Calculations on a Ge vacancy defect (VGe) in zinc-blende Si0.5Ge0.5 [F-43m] (an ordered alloy) with HSE06 (remark: v_Ge(0) can rearrange into a lower defect; v_Ge(-1) can rearrange into a lower defect) yield a (0/−) acceptor level above the valence band of 0.52 eV and a (0/−) acceptor level below the conduction band of 0.57 eV.

Calculations on a N interstitial (N_i) in barium titanium nitride Ba4TiN4 [P-1] with HSE06 yield a (+/0) donor level above the valence band of 0.55 eV, a (+/0) donor level below the conduction band of 1.12 eV, a (0/−) acceptor level above the valence band of 1.01 eV and a (0/−) acceptor level below the conduction band of 0.67 eV.